crystal	space group	case	theory	remark	result
monoclinic HfO2 (P21/c) with 3.12% of its metal sites occupied by Si and 1.56% of its O sites empty, the vacancies being uncompensated	-	σ = 0, single SQS configuration, Hf31SiO63	DFT-HSE06	not checked against measurements	min(apc, bpc, cpc) 5.144 Å; intermediate-length cell edge in the pseudocubic setting 5.152 Å; longest pseudocubic axis 5.321 Å
isolated neutral Mn–Kr atom pair	-	lowest state found, referenced to the free atoms	scalar-relativistic CCSD(T)	not checked against measurements; less sure, as one determinant describes the pair poorly	two-body interaction energy at 1.5 Å separation 17.43 eV
gaseous MoCl4(OMe)	-	name: tetrachloro(methoxo)molybdenum	ωB97M-V//ωB97X-D3(BJ)	-	Mo 4d AO contribution to the excess-electron MO (optimized anion) 66 %; Cl 3p AO contribution to the excess-electron MO (optimized anion) 22 %; O 2p AO contribution to the excess-electron MO (optimized anion) 6 %; proportion of the added electron's orbital lying outside the occupied shells of the free atoms at the optimized anion geometry 4 %; r.m.s. radius of the attached electron's orbital in the geometry-optimised anion 1.6 Å
LiAuSn	No. 194	r²SCAN geometry	PBEsol + Boltzmann transport with a constant mean free path	the same calculation in r2SCAN missed its lab check	apparent carrier concentration from the magnitude of the mean Hall coefficient at 295 K 3.60 ×10²² cm⁻³; ratio of Hall mobility to mean free path (in nm) at 295 K 1.30 cm² V⁻¹ s⁻¹
Mo(110) slab with a p(2×1) array of O adatoms in threefold-coordinated hollows (½ monolayer)	-	surface Mo atom (bonded to 2 O and 10 Mo, and to N of the adsorbate; 1.0 Å below the adsorbate-free surface's top heavy atom) beside the adsorbed product of the step SiMe3(NMe2) → SiMe3* + NMe2*, at a coverage of 0.89/nm²	r2SCAN+rVV10	the product may have lower forms	Mo-O bond length (min) 2.05 Å; d_max(Mo–O) 2.09 Å; shortest Mo–Mo bond 2.60 Å; upper end of the Mo–Mo bond-length range 3.22 Å; molybdenum–nitrogen bond distance to the adsorbate 2.21 Å
amorphous In-Zn oxide (In:Zn = 1:3)	-	Zn atom (bonded to 4 O; to 3 O without the defect; 3.89 Å from the defect) at interstitial H (charge -1; as a hydroxyl; nearest metals Zn at 2.4 Å, In at 2.5 Å, Zn at 2.6 Å, In at 2.6 Å and Zn at 2.8 Å)	LAK on r2SCAN geometries	such values missed their lab check; a learned potential made the glass; metals trap two of the electrons, and in HSE06 such forms are almost never as stable as charge +1; includes a lasting rearrangement of the glass	⁶⁷Zn quadrupolar coupling constant C_Q -23.4 MHz
loss of one F atom from adsorbed SiFCH3 to the surface, forming SiCH3* and F*, on Si-terminated NbSi2(10-12)	-	-	rev-vdW-DF2	the surface itself rearranges	Si-F bond length in the transition state (breaking bond) 2.27 Å; magnitude of the imaginary vibrational wavenumber at the saddle point, slab kept rigid 128 cm⁻¹; net Bader charge of the adsorbate at the transition state -0.57 e; ZPE(TS) − ZPE(reactant state) -0.03 eV
AlClI adsorbate on Al3Ta(110), Al-terminated	-	-	optB88-vdW//rev-vdW-DF2	the same calculation in rev-vdW-DF2 missed its lab check	ΔEf [Al(s), HCl(g), HI(g), H2(g) reference] -3.43 eV
Si(OEt)4 adsorbed on α-cristobalite SiO2(101) with 4.9 Si-CH3 per nm²	-	adsorbed without dissociation, 0.61/nm²	HSE06-D3//r2SCAN+rVV10	not checked against measurements	adsorption energy E_ads (negative = exothermic) -0.64 eV
hydroxylated monoclinic ZrO2(-111) with 4.5 bridging OH nm⁻²	-	reaction O-H* + Hf(NMe2)4 → O-Hf(NMe2)3* + HNMe2 (Hf(NMe2)4 = tetrakis(dimethylamido)hafnium) at a full inhibitor layer of acetic acid (bound by AcOH + OH* → C2H3O2* + H2O; 4.5 per nm²), less one molecule per cell,, slab cell with a surface area of 1.33 nm²	HSE06-D3(BJ)//r2SCAN+rVV10	not checked against measurements; from a constrained structure, not a true saddle	transition-state level, with the zero of energy at the separated reactants -1.09 eV; ΔE‡ shift of the TS level by the inhibitor (inhibited − uninhibited, best site on each) 1.62 eV
gaseous SiF3(NMe2)	-	name: (dimethylamino)trifluorosilane	binary-encounter-Bethe (BEB) theory on Hartree-Fock orbitals with an ωB97M-V threshold	not checked against measurements	total electron-impact ionization cross section at 10 eV 0.0548 Å²; total electron-impact ionization cross section at 12 eV 0.310 Å²; total electron-impact ionization cross section at 15 eV 0.700 Å²; total electron-impact ionization cross section at 20 eV 2.27 Å²; total electron-impact ionization cross section at 30 eV 6.07 Å²; total electron-impact ionization cross section at 50 eV 9.98 Å²
amorphous In-Ga-Zn-O (In:Ga:Zn = 4:2:3)	-	O atom (bonded to 3 In at 2.03 to 2.11 Å), non-defective cell, melt-quench realization 3	LAK on r2SCAN geometries	such values missed their lab check; a learned potential made the glass	C_Q (e²qQ/h) of ¹⁷O 4.19 MHz
InGaZnO4	No. 10	vacant Ga site (Va_Ga), cation-ordered cell, M = 0 μB at charge -1, M = 1 μB at charge -2, metastable structure in charge state -1	DFT-r2SCAN	one charge is never the lowest (negative U); the same atoms are lower as another defect; a lower electronic state was found; less sure for a partly filled level; such values missed their lab check	full width at half maximum of the emission band at 0 K for electron capture at charge -1 0.33 eV
3R-MoS2	R3m	C on Mo's site	r2SCAN+rVV10 with HSE06 band edges	-	zero-phonon line (ZPL) for electron capture at q = 0 0.87 eV; dFC (electron capture, initial charge state 0) 0.07 eV; full width at half maximum of the emission band at room temperature for electron capture at charge 0 0.15 eV
gaseous Hf(NHMe)4	-	name: tetrakis(methylamido)hafnium	B2GP-PLYP-D3(BJ)//ωB97X-D3(BJ)	not checked against measurements	IP_vert 8.06 eV; adiabatic ionization energy 7.34 eV
wurtzite ZnO containing 16.7 at.% magnesium relative to total cations	-	(0001) film, -1% biaxial strain, one Zn40Mg8O48 SQS	DFT-PBEsol	the same calculation in r2SCAN+rVV10 missed its lab check	optical dielectric constant normal to the c-axis 4.54; εzz^∞ (z ∥ c) 4.66
isolated neutral K–Ta atom pair	-	lowest state found, referenced to the free atoms	scalar-relativistic PBE0	not checked against measurements; lacks spin-orbit coupling, which matters here	two-body interaction energy at 1 Å separation 144.2 eV; two-body interaction energy at 1.1 Å separation 94.55 eV; two-body interaction energy at 1.2 Å separation 62.76 eV; two-body interaction energy at 1.3 Å separation 42.06 eV; two-body interaction energy at 1.4 Å separation 28.31 eV; two-body interaction energy at 1.5 Å separation 19.04 eV
3C-SiC:As (F-43m, 0.926% of C sites, [As] = 4.5×10²⁰ cm⁻³)	-	periodic dopants in the neutral charge state, lattice vectors of the r2SCAN-relaxed undoped host, spin-orbit effects omitted	TASK on r2SCAN geometries	the same calculation in HSE06 missed its lab check	calculated doping-induced band gap change between the host-like band edges -0.060 eV
isolated neutral Ne–Te atom pair	-	lowest state found, referenced to the free atoms	scalar-relativistic r2SCAN	not checked against measurements	two-body interaction energy at 0.5 Å separation 1013.1 eV; two-body interaction energy at 0.6 Å separation 580.4 eV; two-body interaction energy at 0.7 Å separation 357.3 eV; two-body interaction energy at 0.8 Å separation 228.1 eV; two-body interaction energy at 0.9 Å separation 143.4 eV; two-body interaction energy at 1 Å separation 89.05 eV
SiH3(NMe2) adsorbed on Si(100)-(2×1), with one F on each dimer atom	-	adsorbed without dissociation, 0.85/nm²	HSE06-D3//r2SCAN+rVV10	not checked against measurements; at best metastable, as a reacted form is lower in r2SCAN+rVV10	adsorption energy E_ads (negative = exothermic) -0.50 eV
amorphous HfO2 with 6.7 OH per nm²	-	reaction [C2F3O2]* + HfCl4 → Cl* + [C2F3O2]HfCl3* at a full inhibitor layer of CF3COOH (bound by CF3COOH + OH* → C2O2F3* + H2O; 4.2 per nm²), less one molecule per cell,, 1.19 nm² cell	r2SCAN+rVV10	an unconfirmed saddle; one patch of a glass that a learned potential made	dTS(Hf–O), reacting atoms 2.30 Å; d_short(Cl-Hf) of the reacting pairs at the TS 2.67 Å; larger reactive Cl-Hf separation at the transition state 3.24 Å
reactant-side complex along the gas-phase abstraction path from ZrF4 + CH3 to ZrF3 + CH3F	-	doublet spin state	ωB97X-D3(BJ)	-	zirconium–fluorine distance for the bond that the reaction cleaves 1.91 Å; Zr-F MBO (bond broken on reaction) 0.90; d(C–F) for the bond formed by the reaction 3.04 Å; C-F Mayer bond order (bond formed by the reaction) 0.00
the reaction Ru(EtCp)2* → Ru(EtCp)* + (EtCp)* on Ru(10-15)	-	-	r2SCAN+rVV10//rev-vdW-DF2	the same calculation in rev-vdW-DF2 missed its lab check	intrinsic activation energy of the surface step, from the adsorbed reactant 0.08 eV; transition-state energy referenced to the vapor-phase reactant -3.56 eV
aqueous equilibrium [WO3(OH)]⁻ + C3H4O4 ⇌ [WO2(C3H2O4)(OH)(H2O)]⁻	-	ligand, in any protonation state: malonate	ωB97M-V/SMD//B3LYP-D4 with no outer waters	not checked against measurements, and ωB97M-V/SMD's mean absolute error on binding constants is 8.1 log units	log K at 25 °C 4.5; standard reaction Gibbs energy at 25 °C -25.6 kJ/mol
amorphous In-Ga-Zn-O (In:Ga:Zn = 4:1:1)	-	In atom (bonded to 5 O; 3.70 Å from the defect) at interstitial H (charge -1; as a hydroxyl; nearest metals Ga at 2.5 Å, Zn at 2.7 Å, In at 2.7 Å, Zn at 3.1 Å and In at 3.2 Å)	DFT-r2SCAN	such values missed their lab check, which had only other elements; a learned potential made the glass; it may ionize in a larger cell; metals trap two of the electrons, and in HSE06 such forms are almost never as stable as charge +1	C_Q(¹¹⁵In) 84 MHz; electric field gradient asymmetry parameter 0.78
tetragonal (P42/nmc) HfO2 with Fe on 12.5% of the cation sites and compensating vacancies on 3.12% of the O sites	-	stress-free, one quasi-random Hf28Fe4O62 cell	DFT-PBEsol	not checked against measurements; the tetragonal cell is distorted, and is tetragonal only on average	min(apc, bpc, cpc) 5.037 Å; intermediate-length cell edge in the pseudocubic setting 5.073 Å; longest pseudocubic axis 5.110 Å
SiH4 adsorbed on bare tetragonal SrTiO3(001) with TiO2 termination	-	adsorbed without dissociation, 0.83/nm²	r2SCAN+rVV10	the real surface's reconstruction is left out	shortest H_ads–Ti_surf bond distance 1.87 Å; shortest Si_ads–O_surf bond distance 1.67 Å; largest adsorption-induced change in Si-H bond length 0.185 Å
isolated neutral S–I atom pair	-	lowest state found, impact parameter b = 0, vs. Ecm	scalar-relativistic PBE0	not checked against measurements	r_min at 1 eV 1.846 Å; r_min at 3 eV 1.768 Å; r_min at 10 eV 1.612 Å; r_min at 30 eV 1.402 Å; r_min at 100 eV 1.112 Å; r_min at 300 eV 0.832 Å
the reaction AlCpCl* → Al(Cp)* + Cl* on Al-terminated RuAl(100)	-	-	rev-vdW-DF2	this method missed its lab check; the top lies below the separated reactants or products	intrinsic activation energy of the surface step, from the adsorbed reactant 0.29 eV
amorphous In-Ga-Zn-O (In:Ga:Zn = 1:3:2)	-	nearest metal to an H on metal at an O vacancy holding one H (charge +1)	HSE06 ΔSCF on r2SCAN geometries	not checked against measurements; a learned potential made the glass; without the cell's charged background, about 0.2 eV higher per unit of positive charge	Ga 2p BE shift vs. the defect-free film's Ga mean (average of 14 Ga sites) 0.33 eV; min. ΔBE(Ga 2p) (14 Ga sites, vs. mean Ga BE of the defect-free film) -0.03 eV; Ga 2p binding energy minus its mean over Ga atoms in the defect-free film, highest of 14 sites where the atom in question is Ga 0.81 eV; relative Ga 2p binding energy (Ga mean in the defect-free film set to zero), mean across the 10 sites with 3 O + 1 H coordination 0.32 eV; relative Ga 2p binding energy (Ga mean in the defect-free film set to zero), mean across the 4 sites with 4 O + 1 H coordination 0.35 eV
gaseous TiCl3(OPh)	-	name: trichloro(phenoxo)titanium	ωB97M-V//ωB97X-D3(BJ)	-	weight of C-centered 2p orbitals in the vertical-ionization hole orbital 81 %; weight of O-centered 2p orbitals in the vertical-ionization hole orbital 12 %; root-mean-square radius of the orbital emptied on vertical ionisation 2.1 Å
isolated neutral V–Xe atom pair	-	lowest state found, referenced to the free atoms	scalar-relativistic CCSD(T)	not checked against measurements	two-body interaction energy at 0.9 Å separation 275.2 eV; two-body interaction energy at 1 Å separation 184.1 eV; two-body interaction energy at 1.1 Å separation 122.5 eV; two-body interaction energy at 1.2 Å separation 82.72 eV; two-body interaction energy at 1.3 Å separation 56.43 eV; two-body interaction energy at 1.4 Å separation 39.13 eV